LDA run on Co at the Σ3(112)[11̄0] symmetric tilt GB in fcc Cu, dopant on Cu site, 1.6 dopant atoms/nm² (remark: the solute's site lies off the boundary plane) finished: magnetic moment at the Co solute site = 1.13 μ_B